- W4Mo3 [C2/m], neutral tungsten vacancy defect (site 2 of 2), 28-atom cell: DFT (PBEsol) near-Fermi-level density of states (DOS, window half-width ≈ 0.4 eV) 0.574 states/eV per atom
- rock-salt TiC [Fm-3m], La substituting for Ti, 1 in 16: DFT (PBEsol) near-Fermi-level density of states (DOS, window half-width ≈ 0.4 eV) 0.201 states/eV per atom
- Ba2Pt5Si [I4mm]: hybrid DFT (HSE06) near-Fermi-level density of states (DOS, window half-width ≈ 0.4 eV) 0.280 states/eV per atom
- Nb5Cu4Si4 [I4/m], lead atom occupying a silicon lattice site, 1 in 12: r2SCAN+SOC near-Fermi-level density of states (DOS, window half-width ≈ 0.4 eV) 0.326 states/eV per atom
- Ti4CuAl [P4/mmm], neutral titanium vacancy defect (next to 4 Al and 8 Ti), 24-atom cell: DFT-LDA near-Fermi-level density of states (DOS, window half-width ≈ 0.4 eV) 0.983 states/eV per atom
- Nb3Te4 [P63/m], scandium atom occupying a niobium lattice site, 16.7% Sc: DFT (PBEsol) near-Fermi-level density of states (DOS, window half-width ≈ 0.4 eV) 0.459 states/eV per atom
- Hf2ZrTaFe8 [P3m1], Y substituting for Hf (next to 12 Fe, 3 Hf and 1 Ta), 25% Y: DFT (PBEsol) near-Fermi-level density of states (DOS, window half-width ≈ 0.4 eV) 1.079 states/eV per atom, spin polarisation near the Fermi level -10.39 %, cell spin magnetic moment 21.28 μ_B, largest atomic spin magnetic moment 1.630 μ_B
- Cu3Au-type Ni3In: PBEsol+SOC near-Fermi-level density of states (DOS, window half-width ≈ 0.4 eV) 1.199 states/eV per atom, largest atomic spin magnetic moment 0.237 μ_B, largest absolute orbital contribution to an atom's magnetic moment 0.020 μ_B
- ordered Hf0.25Ti1.75CN [R3m], bismuth atom occupying a titanium lattice site (site 6 of 7), 14.3% Bi: optB88-vdW (remark: doubtful) near-Fermi-level density of states (DOS, window half-width ≈ 0.4 eV) 0.206 states/eV per atom
- AuAl [Pnma], gallium atom occupying a gold lattice site, 6.25% Ga: DFT-LDA (remark: doubtful: the cells may differ in a second way, such as a distortion that only some of them made, so their differences needn't come from the stated change) near-Fermi-level density of states (DOS, window half-width ≈ 0.4 eV) 0.226 states/eV per atom
- Y6PAs5 [C2/m], neutral arsenic vacancy defect (site 2 of 3), 36-atom cell: DFT-LDA near-Fermi-level density of states (DOS, window half-width ≈ 0.4 eV) 0.218 states/eV per atom
- TaSn3S7Se [P3m1], neutral selenium antisite on the tin site (site 3 of 3), 36-atom cell: r2SCAN+D3(BJ)-ATM near-Fermi-level density of states (DOS, window half-width ≈ 0.4 eV) 0.192 states/eV per atom